Within PBEsol, Nb3VAu3 (space group No. 187) (remark: not the ground state; doubtful: two programs disagree under PBEsol) is found to have a formation energy referenced to the P6/mmm phases of Nb4Au3 and V4Au3 of 49.81 meV per atom.
Nb2V2Au3 (space group No. 156) was studied in WC (remark: not the ground state; doubtful: it includes the strain energy of another functional's geometry), where its formation energy referenced to the P6/mmm phases of Nb4Au3 and V4Au3 equals 18.68 meV per atom.